First-principles data

We ran PBEsol on Li2SO in P6_3mc and found that its volume is 12.1 Å³/atom.